[r2SCAN+rVV10] hexagonal AlN(11-20)/monoclinic Ta2O5(100) interface: work of interfacial separation = 2.73 J/m², shortest nearest-neighbor distance across the interface = 1.81 Å, dipole potential step across the interface = -1.31 eV
[r2SCAN+rVV10 with HSE06 band edges] cubic TiC(100)/tetragonal CdZnTe2(112) [zincblende (110)] interface (remark: this method failed a lab check: a barrier's change between two metals on one substrate): n-SBH = 1.31 eV, p-SBH = 0.216 eV
[r2SCAN+rVV10] bcc Na(111)/rhombohedral Bi(0001) interface: work of interfacial separation = 0.623 J/m², shortest nearest-neighbor distance across the interface = 3.08 Å, work function difference (Na minus Bi) = -1.45 eV
[r2SCAN+rVV10] tetragonal WB(001)/fcc Au(110) interface, coincidence cell 3: work of interfacial separation = 2.61 J/m², shortest nearest-neighbor distance across the interface = 2.12 Å, work function difference (WB minus Au) = -0.391 eV
[r2SCAN+rVV10] trigonal Sb2Te(0001)/monoclinic TiO(20-1) interface: work of interfacial separation = 1.43 J/m², shortest nearest-neighbor distance across the interface = 2.76 Å, work function difference (Sb2Te minus TiO) = 1.46 eV
[HSE06 + spin-orbit coupling] interface of In0.4375Al0.1875Ga0.375P with Al0.25In0.75P, strained to GaAs (001): barrier height for electrons going from In0.4375Al0.1875Ga0.375P to Al0.25In0.75P = -0.109 eV, barrier height for holes going from In0.4375Al0.1875Ga0.375P to Al0.25In0.75P = -0.0662 eV, calculated band gap Eg of In0.4375Al0.1875Ga0.375P = 2.18 eV, calculated band gap Eg of Al0.25In0.75P = 2.00 eV
[r2SCAN+rVV10 with HSE06 band edges] cubic CaF2(111)/hexagonal InGaO3(0001) stack: barrier height for holes going from CaF2 to InGaO3 = -2.84 eV, barrier height for electrons going from InGaO3 to CaF2 = 3.36 eV
[r2SCAN+rVV10 with HSE06 band edges] Sb(0001) bonded to orthorhombic perovskite-type LaScO3(100): n-SBH = 3.30 eV
[r2SCAN+rVV10 with HSE06 band edges] tetragonal TaMoN(001)/cubic KMgF3(100) interface (remark: this method failed a lab check: a barrier's change between two metals on one substrate): n-SBH = 2.76 eV, p-SBH = 7.04 eV
[r2SCAN+rVV10] cubic YMg(100)/tetragonal BaCu2O2(001) interface: shortest nearest-neighbor distance across the interface = 2.07 Å, dipole potential step across the interface = 1.49 eV
[r2SCAN+rVV10 with HSE06 band edges] hexagonal Na3Sb(0001)/cubic Si(100) stack: barrier height for holes going from Na3Sb to Si = -0.262 eV, barrier height for electrons going from Si to Na3Sb = -0.490 eV
[r2SCAN+rVV10 with HSE06 band edges] cubic ZrIr3(110)/orthorhombic Sr3GeO(100) interface (remark: this method failed a lab check: a barrier's change between two metals on one substrate): n-SBH = 0.469 eV, p-SBH = 0.188 eV
[r²SCAN] CaGa2Pt4 (I4/mmm): shear modulus of elasticity = 26 GPa, modulus of elasticity = 73 GPa
[r2SCAN+rVV10] fcc Pd(110)/tetragonal Bi2O2Se(103) interface: shortest nearest-neighbor distance across the interface = 2.10 Å, dipole potential step across the interface = 0.246 eV
[r2SCAN+rVV10] R-3m AgInO2(01-12) on Fm-3m CaO(100): work of interfacial separation = 1.66 J/m², shortest nearest-neighbor distance across the interface = 2.21 Å, dipole potential step across the interface = 1.67 eV
[r2SCAN+rVV10] rhombohedral Pt3Te4(0001)/trigonal SrSb2O6(10-11) interface (remark: this method failed a lab check: work of separation): work of interfacial separation = 0.415 J/m²
[r2SCAN+rVV10] antiperovskite Ti3InN(110)/hexagonal WS2(0001) interface (remark: this method failed a lab check: work of separation): work of interfacial separation = 1.80 J/m²
[r2SCAN+rVV10 with HSE06 band edges] P-AuBr(001)/cubic AlAs(100) stack, coincidence cell 2: barrier height for holes going from AuBr to AlAs = -1.33 eV, barrier height for electrons going from AlAs to AuBr = -0.806 eV
[r2SCAN+rVV10] hexagonal Zr(10-11)/tetragonal KN3(001) interface (remark: this method failed a lab check: work of separation): work of interfacial separation = 3.04 J/m²
[r2SCAN+rVV10 with HSE06 band edges] AuCu3-type TmIn3(110)/cubic GaAs(110) interface (remark: this method failed a lab check: a barrier's change between two metals on one substrate; 4f levels left out): n-SBH = 0.767 eV, p-SBH = 0.539 eV
[r2SCAN+rVV10] bcc Nb(100)/L-Mg2NF(001) interface: shortest nearest-neighbor distance across the interface = 2.22 Å, dipole potential step across the interface = 1.75 eV
[r2SCAN+rVV10] Fm-3m Au(100) on Pa-3 MgTe2(100), fit 3: shortest nearest-neighbor distance across the interface = 2.71 Å, dipole potential step across the interface = 0.499 eV
[r2SCAN+rVV10] hexagonal WN(10-10)/cubic SiGe(110) interface: shortest nearest-neighbor distance across the interface = 1.82 Å, dipole potential step across the interface = 0.571 eV
[r2SCAN+rVV10] 2L-SnSb2Te4: normal stiffness Kn = 31.3 GPa/nm, interfacial shear stiffness = 17.1 GPa/nm, interlayer gap between outermost atomic planes = 2.93 Å